Computed values

Within optB88-vdW, a Sn_Sb center in Hf3Sb (P1) (1 out of 8) is found to have a DOS within ~0.4 eV of EF of 0.671 states/eV per atom.
Within DFT-HSE06, Zr2Zn3(001) surface (Cmcm) (8.4 Å thin film) is found to have a DOS within ~0.2 eV of EF of 0.907 states/eV per atom.
Within OFR2, a Cd_Ti center (site 2 of 2) in TiAl3 (I4/mmm) (Cd doping level: 12.5%) is found to have a DOS within ~0.4 eV of EF of 0.357 states/eV per atom.
The (010) surface of Y6ZnSe5 (C2/m) (18.2 Å film) was studied in DFT-r2SCAN, where its surface energy equals 0.9 J/m^2.
SnGeSi14 (P1) was studied in BEEF-vdW, where its computed electronic gap between occupied and empty levels equals 0.000 eV.
An In_Si center in Zr3SiN (Cmcm) (1 out of 6) was studied in r2SCAN+SOC (remark: doubtful: it includes the strain energy of another functional's geometry), where its substitution energy equals 1.7 eV.
A Ba_Sr center in SrRu2BGe2 (P4/mmm) (1 out of 4) was studied in DFT-r2SCAN, where its lattice parameter a equals 4.187 Å, its c-axis length equals 5.765 Å, its mean dopant-site bond length (CN = 2) equals 2.924 Å and its volumetric strain based on volume per atom equals 1.881 %.
A Pt_Si center in wurtzite-stannite Cu2CdSiS4 (1 out of 4) was studied in DFT-r2SCAN, where its lattice parameter a equals 7.634 Å, its b equals 6.404 Å, its c-axis length equals 6.296 Å, its mean dopant-site bond length (CN = 4) equals 2.317 Å and its volumetric strain based on volume per atom equals 0.634 %.
PtCu3 (Pm-3m) was studied in mTASK, where its DOS within ~0.4 eV of EF equals 0.426 states/eV per atom.
A neutral Pd-on-Sb antisite in Pd2SbTe3 (P-3) (36-atom cell) was studied in MS-B86bl, where its DOS within ~0.4 eV of EF equals 0.437 states/eV per atom.
Within DFT-r2SCAN, a Se_S^{0} center in Ag2HgGeS2Se2 (C2) (pure-element reservoirs, 32-atom supercell) is found to have an E_f of 0.2 eV.
A V_Se^{0} center (site 1 of 2) in CdZnSeTe (I212121) (supercell of 32 atoms) was studied in DFT-HSE06, where its computed widest band gap in the vicinity of the Fermi level equals 1.578 eV and its computed electronic gap between occupied and empty levels equals 1.578 eV.
A neutral F interstitial in K3Ta2NbO9 (Cmmm) (30-atom cell) was studied in DFT-r2SCAN, where its computed widest band gap in the vicinity of the Fermi level equals 1.658 eV and its computed electronic gap between occupied and empty levels equals 1.658 eV.
A Ru_Ga center in MAX-phase Ti2GaN (1 out of 8) was studied in DFT-r2SCAN, where its DOS within ~0.4 eV of EF equals 0.418 states/eV per atom.
Within BEEF-vdW, a neutral Ta vacancy in MgTaRh2 (I4/mmm) (32-atom cell, from the pure elements) (remark: doubtful: it includes the strain energy of another functional's geometry) is found to have an E_f of 1.8 eV.
CaMgAuAl (C2/m) was studied in r2SCAN+rVV10 (remark: doubtful: it includes the strain energy of another functional's geometry), where its enthalpy of formation equals -0.6 eV/atom.